First-principles data

Task: estimate the r2SCAN meta-GGA result for Cu at infinite dilution in Co<sub>3</sub>Ir<sub>7</sub> (C2/m).
Answer: solution energy of Cu 0.33 eV, copper solution energy E<sub>sol</sub> at saturation 0.33 eV, Cu impurity relaxation volume Ω<sub>rel</sub> -2.3 Å3 and change in heat of solution ΔH<sub>sol</sub> on going from the elemental reference to saturation 0.00 eV

Task: estimate the r2SCAN meta-GGA result for Cu at infinite dilution in niobium subcarbide (Nb<sub>2</sub>C) (P-3m1).
Answer: solution energy of Cu 2.54 eV, copper solution energy E<sub>sol</sub> at saturation 2.54 eV, Cu impurity relaxation volume Ω<sub>rel</sub> -3.9 Å3 and change in heat of solution ΔH<sub>sol</sub> on going from the elemental reference to saturation 0.00 eV

Task: estimate the r2SCAN meta-GGA result for Cu at infinite dilution in AlCHf<sub>3</sub> (Cmcm).
Answer: solution energy of Cu -0.15 eV, copper solution energy E<sub>sol</sub> at saturation 0.31 eV, Cu impurity relaxation volume Ω<sub>rel</sub> -3.4 Å3 and change in heat of solution ΔH<sub>sol</sub> on going from the elemental reference to saturation 0.46 eV

Q: What does r2SCAN meta-GGA give for Cu at infinite dilution in B<sub>3</sub>Nb<sub>2</sub> (Cmcm)?
A: The solution energy of Cu is 1.09 eV, the copper solution energy E<sub>sol</sub> at saturation is 1.09 eV, the Cu impurity relaxation volume Ω<sub>rel</sub> is 7.7 Å3 and the change in heat of solution ΔH<sub>sol</sub> on going from the elemental reference to saturation is 0.00 eV.

Q: What does r2SCAN meta-GGA give for Cu at infinite dilution in C<sub>2</sub>N<sub>4</sub>Ti<sub>9</sub> (P-3c1)?
A: The solution energy of Cu is 1.80 eV, the copper solution energy E<sub>sol</sub> at saturation is 1.83 eV, the Cu impurity relaxation volume Ω<sub>rel</sub> is 11.5 Å3 and the change in heat of solution ΔH<sub>sol</sub> on going from the elemental reference to saturation is 0.02 eV.

Q: What does r2SCAN meta-GGA give for Cu at infinite dilution in NTi<sub>3</sub> (R-3c)?
A: The solution energy of Cu is 1.87 eV, the copper solution energy E<sub>sol</sub> at saturation is 2.22 eV, the Cu impurity relaxation volume Ω<sub>rel</sub> is 12.7 Å3 and the change in heat of solution ΔH<sub>sol</sub> on going from the elemental reference to saturation is 0.35 eV.

Task: estimate the DFT (PBEsol) result for a dilute Cu solute in Co7NiSi16 (Fm-3m).
Answer: solution energy of Cu -0.34 eV, copper solution energy E<sub>sol</sub> at saturation -0.18 eV and Cu impurity relaxation volume Ω<sub>rel</sub> 2.4 Å3

Q: What does r2SCAN meta-GGA give for Cu at infinite dilution in C<sub>7</sub>V<sub>8</sub> (P4<sub>3</sub>32)?
A: The solution energy of Cu is 2.67 eV, the copper solution energy E<sub>sol</sub> at saturation is 2.67 eV, the Cu impurity relaxation volume Ω<sub>rel</sub> is 0.3 Å3 and the change in heat of solution ΔH<sub>sol</sub> on going from the elemental reference to saturation is 0.00 eV.

Q: What does r2SCAN meta-GGA give for Cu at infinite dilution in C<sub>2</sub>Ti<sub>2</sub>Zr (R-3m)?
A: The solution energy of Cu is 0.53 eV, the copper solution energy E<sub>sol</sub> at saturation is 0.90 eV, the Cu impurity relaxation volume Ω<sub>rel</sub> is 8.4 Å3 and the change in heat of solution ΔH<sub>sol</sub> on going from the elemental reference to saturation is 0.37 eV.

Task: estimate the r2SCAN meta-GGA result for Cu at infinite dilution in MoSi (P4/nmm).
Answer: solution energy of Cu 1.33 eV, copper solution energy E<sub>sol</sub> at saturation 1.33 eV, Cu impurity relaxation volume Ω<sub>rel</sub> -0.1 Å3 and change in heat of solution ΔH<sub>sol</sub> on going from the elemental reference to saturation 0.00 eV

Q: What does r2SCAN meta-GGA give for Cu at infinite dilution in SiTi<sub>3</sub> (P6<sub>3</sub>/mmc)?
A: The solution energy of Cu is -0.41 eV, the copper solution energy E<sub>sol</sub> at saturation is -0.06 eV, the Cu impurity relaxation volume Ω<sub>rel</sub> is 0.2 Å3 and the change in heat of solution ΔH<sub>sol</sub> on going from the elemental reference to saturation is 0.35 eV.

Task: estimate the r2SCAN meta-GGA result for Cu at infinite dilution in CoFe<sub>2</sub>Ga (F-43m).
Answer: solution energy of Cu -0.31 eV, copper solution energy E<sub>sol</sub> at saturation -0.15 eV, Cu impurity relaxation volume Ω<sub>rel</sub> 1.0 Å3 and change in heat of solution ΔH<sub>sol</sub> on going from the elemental reference to saturation 0.16 eV